Calculated properties

Crystal; Space group; Theory; Remark; Result
rhombohedral F2O6Y4; R-3m, no. 166; HSE06; -; theoretical minimum vertical gap between the valence and conduction bands 5.25 eV
SmInS2; R-3m; HSE06; 4f levels left out; theoretical minimum vertical gap between the valence and conduction bands 2.55 eV
orthorhombic BaLaNO3Si; P2_12_12_1, no. 19; HSE06; -; theoretical minimum vertical gap between the valence and conduction bands 4.30 eV
rhombohedral ordered Ge0.875Si0.125; R3m, no. 160; HSE06; -; "theoretical minimum vertical gap between the valence and conduction bands 0.88 eV; theoretical band gap with SOC 0.79 eV"
rhombohedral PbSe3Te; R3c, no. 161; HSE06; -; theoretical minimum vertical gap between the valence and conduction bands 1.10 eV
LaGaTeO6; P-31c; HSE06; -; "theoretical minimum vertical gap between the valence and conduction bands 5.35 eV; theoretical band gap with SOC 5.28 eV"
rhombohedral Ca2Na2SiTe; R-3m, no. 166; HSE06; -; theoretical minimum vertical gap between the valence and conduction bands 1.36 eV
triclinic Na12Nb4O17; P1, no. 1; HSE06; -; "theoretical minimum vertical gap between the valence and conduction bands 5.00 eV; theoretical band gap with SOC 4.99 eV; density 3.78 g cm⁻³; energy above the lowest-energy combination of other phases 39 meV/atom"